Calculated properties

At the HSE06+D3(BJ) level, 1T-silicon ditelluride (+2.4% uniaxial strain along [1-100]) (remark: doubtful: the k-mesh, or the interpolation on it, may be too coarse) shows a density of states within about 0.2 eV of the Fermi level of 0.309 states/eV per atom.
At the DFT (PBEsol) level, ordered Mo0.375W0.625 (Im-3m, cubic) (on the lattice of Nb3W5) shows a density of states within about 0.2 eV of the Fermi level of 0.543 states/eV per atom.
At the rev-vdW-DF2 level, Nb2Pd (Fmmm) shows a density of states within about 0.2 eV of the Fermi level of 0.720 states/eV per atom, a mean Fermi velocity of 4.962 10⁵ m/s, a shear modulus (Hill average) of 65.49 GPa, a Young's modulus (Hill average) of 176.4 GPa, a Poisson's ratio (Hill average) of 0.347 and a longitudinal speed of sound in a polycrystal of 5.406 km/s.
According to DFT (PBEsol), Ag1 Cu2 In1 Ni2 (P3m1, trigonal) has a density of states within about 0.2 eV of the Fermi level of 0.490 states/eV per atom.
At the DFT (PBEsol) level, Cu3 Sn1 (P6_3/mmc, hexagonal) (-1.2% biaxial strain in the (11-20) plane) (remark: doubtful) shows a density of states within about 0.2 eV of the Fermi level of 0.281 states/eV per atom.
According to OFR2, Fe1 Mn1 Pd1 Pt1 (I-4m2, tetragonal) has a density of states within about 0.2 eV of the Fermi level of 0.503 states/eV per atom, a mean Fermi velocity of 3.441 10⁵ m/s, a spin polarisation near the Fermi level of 33.20 % and a largest spin moment on one atom of 3.683 μB.
At the DFT (PBEsol) level, niobium carbide (P-6m2, hexagonal) (-1.6% uniaxial strain along [0001]) shows a density of states within about 0.2 eV of the Fermi level of 0.812 states/eV per atom, a mean Fermi velocity of 3.652 10⁵ m/s, an energy relative to the unstrained cell of 6.302 meV/atom and a uniaxial stress, positive in tension of -10.80 GPa.
According to HSE06 hybrid DFT, Sc4ZrN5 (I4/m) (+1% biaxial strain in the (100) plane) has a density of states within about 0.2 eV of the Fermi level of 0.125 states/eV per atom, an energy relative to the unstrained cell of 3.570 meV/atom and a mean in-plane stress, positive in tension of 4.912 GPa.
According to DFT-LDA, Mg2 Se3 Ta1 (P-3m1, trigonal) has a density of states within about 0.2 eV of the Fermi level of 0.377 states/eV per atom.
At the AM05 level, Ni2AgCu3 (P4/mmm) shows a density of states within about 0.2 eV of the Fermi level of 0.941 states/eV per atom.
According to r2SCAN meta-GGA, Fe4GaGe3 (R3) has a density of states within about 0.2 eV of the Fermi level of 0.618 states/eV per atom, a spin polarisation near the Fermi level of -42.80 % and a largest spin moment on one atom of 1.934 μB.
At the r²SCAN-L level, K2BaIrO5 (Immm) (at 6 GPa) shows a density of states within about 0.2 eV of the Fermi level of 0.664 states/eV per atom.
At the r2SCAN meta-GGA level, zirconium monosulfide (P4/nmm, tetragonal) (+1% uniaxial strain along [100]) shows a density of states within about 0.2 eV of the Fermi level of 0.648 states/eV per atom, a mean Fermi velocity of 4.757 10⁵ m/s, an energy relative to the unstrained cell of 0.464 meV/atom and a uniaxial stress, positive in tension of 0.878 GPa.
According to r2SCAN meta-GGA, Cu2 In1 (I4/mmm, tetragonal) has a density of states within about 0.2 eV of the Fermi level of 0.214 states/eV per atom, a mean Fermi velocity of 12.54 10⁵ m/s and an energy relative to the P63/mmc structure of -34.58 meV/atom.
At the DFT-LDA level, Co1 Mn7 (Fm-3m, cubic) (remark: not the ground state; doubtful) shows a density of states within about 0.2 eV of the Fermi level of 1.450 states/eV per atom.
At the GFN1-xTB (tight binding) level, ordered Ge0.5Si0.5C (R3m, rhombohedral) (at 3 GPa) shows a density of states within about 0.2 eV of the Fermi level of 0.199 states/eV per atom.